DFT results

Formula; System; Theory; Remark; ⟨r(Sb–O_carboxyl)⟩ [Å]; Mean antimony–amine nitrogen bond length [Å]; Mean Sb–OH bond distance [Å]; Sb–water bond distance (avg.) [Å]; Number of H-bonds donated to outer-shell waters; no. of H-bonds accepted from outer H₂O
aqueous [Sb(C2H4NO2)(OH)2(H2O)]; "roughly square pyramidal, singlet, ligand bound by 1 amine N and 1 carboxyl O; ligand, in any protonation state: glycinate"; B3LYP-D4/C-PCM with 12 explicit outer waters; a species may have a lower form; 2.179; 2.464; 2.058; 2.833; 6; 6